HfO6SiZn2 (R3)
functional: PBE0@PBE
theoretical bandgap: 6.18 eV